1. O at the Σ3(111)[1-10] coherent twin boundary in fcc Cu, interstitial site, solute coverage 3.01 atoms/nm²: r2SCAN smallest distance between an oxygen atom and any copper atom 1.95 Å, net Bader charge of the O solute atom -1.16 e, change in grain boundary normal expansion with respect to the clean boundary 0.22 Å